Calculated properties

tantalum mononitride (TaN) in P-6m2, free-standing (11-20) nanofilm (thickness 1.17 nm), 8 ML thick by PBEsol on rescaled r2SCAN geometries (remark: functionals differ widely on its moments) -> N(EF) 0.358 states/(eV atom)
L21 ScCu2In by r²SCAN (remark: not checked against measurements) -> fraction of the total Fermi surface area in closed hole pockets 58 %, closed electron pocket share of the Fermi surface area 42 %
isolated neutral C–Sn atom pair, zero of energy at infinitely separated atoms, lowest electronic state obtained by scalar-relativistic PBE0 (remark: not checked against measurements) -> interaction energy at a separation of 0.15 Å 9860.0 eV, interaction energy at a separation of 0.2 Å 5775.0 eV, interaction energy at a separation of 0.25 Å 3606.8 eV, interaction energy at a separation of 0.3 Å 2364.4 eV, interaction energy at a separation of 0.35 Å 1626.8 eV, interaction energy at a separation of 0.4 Å 1168.0 eV
Cl-covered Si(001)-2×1, with one Ge atom just under the site, reaction SiH4(g) + Cl* → H* + SiH3Cl(g) (exchange with a surface group; the two bonds swap partners) at a surface Si atom, 2.36 nm² cell by r2SCAN+rVV10 (remark: not checked against measurements) -> barrier height referenced to the adsorbed state 1.58 eV, transition-state energy relative to the separated reactants 1.45 eV, reverse barrier from the adsorbed products 1.37 eV
Be/Ti co-substituted wurtzite AlN with cation-site fractions of 12.5% Be and 12.5% Ti, stress-free, Al36Be6Ti6N48 SQS supercell, one configuration, monodomain by HSE (remark: not checked against measurements) -> elastic stiffness coefficient c11 (Voigt notation) 370 GPa, elastic stiffness coefficient c12 (Voigt notation) 144 GPa, elastic stiffness coefficient c13 (Voigt notation) 125 GPa, elastic stiffness coefficient c33 (Voigt notation) 283 GPa, elastic stiffness coefficient c44 (Voigt notation) 116 GPa
SiOCH model surface of methylated a-SiO2 (2.8 Si-CH3/nm², 1.4 OH/nm²), reaction C4H10O3P* + H2 → BuPO3H2 + H* at a full inhibitor layer of butylphosphonic acid (bound by BuPO3H2 + OH* → PC4H10O3* + H2O; 0.7 per nm²), slab cell with a surface area of 1.45 nm² by ωB97M-V//r2SCAN+rVV10 (remark: r2SCAN+rVV10 missed its lab check on layers' densities and losses; one patch of a glass that a learned potential made; the slab may have a lower form) -> surface reaction barrier starting from the adsorbed state 1.92 eV, transition-state energy relative to the separated reactants 1.81 eV, reaction energy before product desorption, relative to the separated reactants 1.04 eV, reaction energy including product desorption, relative to the separated reactants 1.73 eV, by-product desorption energy 0.69 eV
otherwise H-covered Ge(001)-2×1, with its top layer of Si, band of the bend of SiH bonded to Cl and two Ge (the higher in wavenumber of 2 such; one mode per cell) at the reacting site before the step Cl* + H* → HCl(g) (with both atoms from the first of two neighbouring top atoms that aren't dimerised (SiH-Cl and SiH-H); each site atom also has an outer H), A_cell = 2.6 nm² by GGA-PBEsol (remark: not checked against measurements) -> IR intensity per cell with the field normal to the surface 16 km/mol
bare Si(100), with buckled dimers (p(2×2)) versus methylated amorphous SiO2 (a model of SiOCH), with 2.8 Si-CH3 and 1.4 OH per nm², initial uptake of SiH3Cl with no inhibitor, precursor gas at 10 Pa by transition-state theory on rev-vdW-DF2//r2SCAN+rVV10 (no better than guessing on published processes) (remark: this method missed its lab check on sticking probabilities; first steps on ideal surfaces, not a film's selectivity; one patch of a glass that a learned potential made; the limits are for a further step that takes 1 s or no time; the slab may have a lower form; this approach missed its lab check on selectivity) -> lower bound on log10 of the uptake rate on bare silicon relative to SiOCH at 600 °C 4.4, upper limit of the log10 uptake rate ratio, bare Si vs. SiOCH, at 600 °C 5.5
gas-phase dissociative electron attachment e⁻ + AsH2(SMe) → AsH(SMe)⁻ + H by B2GP-PLYP-D3(BJ)//ωB97X-D3(BJ) (remark: not checked against measurements) -> reaction threshold energy from thermochemistry at 0 K 1.47 eV
baddeleyite-type hafnia, Va_Hf, spin magnetic moments of 1 and 0 μB in charge states -1 and -2, respectively, metastable in charge state -2 by DD-r2SCAN (remark: one charge is never the lowest (negative U); one vibration describes it poorly; such values missed their lab check) -> S (q = -1, from the q = -2 geometry) 82, accepting-mode phonon energy ħΩ for charge state -1, along the -1/-2 configuration coordinate 19 meV, S (q = -2, from the q = -1 geometry) 61, accepting-mode phonon energy ħΩ for charge state -2, along the -1/-2 configuration coordinate 30 meV, PL band width W(0 K) for electron capture by the -1 state 0.48 eV
amorphous multicomponent oxide with In, Ga and Zn cations in a mole ratio of 4:2:3, O atom (bonded to 3 In; 3.46 Å from the defect) at interstitial H (charge +1; as a hydroxyl; nearest metals Zn at 2.3 Å, Zn at 2.4 Å, In at 2.7 Å, In at 2.8 Å and Ga at 2.9 Å) by HSE06 on r2SCAN geometries (remark: such values missed their lab check; a learned potential made the glass; the structure isn't a minimum in HSE06; includes a lasting rearrangement of the glass) -> NQCC C_Q for ¹⁷O 6.74 MHz
amorphous InGaZnO4, O atom (bonded to 2 Ga and 1 Zn; 2.94 Å from the defect) at interstitial H (charge +1; as a hydroxyl; nearest metals In at 2.4 Å, In at 2.6 Å, Ga at 2.9 Å, In at 3.0 Å and Ga at 3.1 Å) by r²SCAN (remark: such values missed their lab check; a learned potential made the glass) -> NQCC C_Q for ¹⁷O 5.91 MHz, EFG asymmetry parameter η 0.06